Q: What does band alignment (HSE06, as a correction to r2SCAN) give for the (11-20) facet of rhombohedral Gd2MgZrO6 (No. 146) (remark: about 0.4 eV less on a face of like energy)?
A: The HSE06 hole injection barrier from GaAs is 1.94 eV and the lower of the electron and hole barriers from GaAs (HSE06, most stable facet) is 1.94 eV.

Q: What does band alignment (HSE06, as a correction to r2SCAN) give for the (10-1) facet of monoclinic Sc2HfO5 (No. 15) (against: GaAs) (remark: about 0.6 eV less on a face of like energy)?
A: The HSE06 hole injection barrier from GaAs is 2.70 eV.